Computed values

B25C6N25 [P-6m2, no. 187] was studied in HSE06, where its net magnetic moment μ equals 0.00 μB/atom.
Y8HfN11 [Cmm2, no. 35] was studied in r²SCAN, where its net magnetic moment μ equals 0.00 μB/atom.
Within r²SCAN, YPd4AgHg [I-4m2, no. 119] is found to have a net magnetic moment μ of 0.00 μB/atom.
Within r²SCAN, CuGaTeS [Cc, no. 9] is found to have a net magnetic moment μ of 0.00 μB/atom.
Within r2SCAN+rVV10, NaAgSc2O4 [P2/m] is found to have a net magnetic moment μ of 0.00 μB/atom.
TmPt9Sb2 [P-3m1] was studied in r²SCAN (remark: 4f moments left out), where its net magnetic moment μ equals 0.00 μB/atom.
Within r2SCAN+rVV10, VSbO2F6 [Amm2] is found to have a net magnetic moment μ of 0.00 μB/atom.
Within r2SCAN+rVV10, K2Zn2GaBi3 [Cmcm, no. 63] is found to have a net magnetic moment μ of 0.00 μB/atom.